DFT results

* hexagonal La2O3, vanadium atom occupying a La lattice site: DFT (r2SCAN) nearest-neighbor V-O distance (charge state +2) 1.72 Å, V displacement from the ideal lattice site, charge state +2 0.80 Å, nearest-neighbor V-O distance (charge state +1) 1.77 Å, V displacement from the ideal lattice site, charge state +1 0.74 Å, nearest-neighbor V-O distance (charge state 0) 1.91 Å, V displacement from the ideal lattice site, charge state 0 0.66 Å
* cubic Y2O3 in Ia-3, vanadium (V, which isn't a vacancy) on Y's site, on the 24d site with 6 O neighbours at a mean 2.28 Å: DD-RSH-CAM nearest-neighbor V-O distance (charge state -1) 2.25 Å, V displacement from the ideal lattice site, charge state -1 0.04 Å, nearest-neighbor V-O distance (charge state -2) 2.11 Å, V displacement from the ideal lattice site, charge state -2 0.39 Å
* t-ZrO2, vanadium atom occupying a Zr lattice site: DFT (r2SCAN) (remark: this charge state isn't settled) nearest-neighbor V-O distance (charge state -3) 2.00 Å, V displacement from the ideal lattice site, charge state -3 0.29 Å
* rutile SnO2 in P42/mnm, vanadium (V, which isn't a vacancy) on Sn's site: DFT (r2SCAN) nearest-neighbor V-O distance (charge state 0) 1.96 Å, V displacement from the ideal lattice site, charge state 0 0.00 Å